DFT-r2SCAN predicts that CaLuHf2N4 (R-3m) has a photon-energy span of the optically clear window above the lowest-lying plasmon mode of 1.00 eV, a spectral width of the hyperbolic region of 0.02 eV, a metric chroma (C*) of 30, a L* value of 34, an a* value of 11 and a b* of -28.
DFT-r2SCAN predicts that NbTa2YO6 (Ama2) has a density of 8.35 g/cc, an E_compound − E_competing phases of 38 meV/atom and a cohesive energy of 7.33 eV atom⁻¹.
DFT-r2SCAN gives Ti3LiN4 (Pm-3m) (spin-orbit: if heavy) an electrical resistivity due to phonon scattering at 300 K in the direction of highest conductivity (r²SCAN plus any spin-orbit coupling correction) of 23.76 μΩ-cm, a ρ_max/ρ_min over directions (r2SCAN, SOC-corrected where applicable) of 1.00, a phonon contribution to the resistivity at 77 K from Ziman's formula with the r2SCAN functional and any spin-orbit coupling (SOC) correction of 1.33 μΩ-cm, a phonon-limited TCR at 300 K (r2SCAN, including any SOC correction) of 0.491 % per K, an electron momentum relaxation time at 300 K (Drude model) of 9.0 fs and a plasma energy ħω_p (r2SCAN) of 4.79 eV.
r2SCAN+U gives KTl3Cu4O4 (C2) a smallest principal value of the conduction-band effective mass tensor of 0.32 mₑ, a heaviest principal electron mass of 0.74 mₑ, a splitting between the lowest and next conduction bands at the conduction band minimum of 0.71 eV, a smallest splitting between the lowest and next conduction bands near the conduction band minimum of 0.60 eV, an absolute CBM offset between spin channels of 0.00 eV and a minimum eigenvalue of the hole effective-mass tensor of 0.73 mₑ.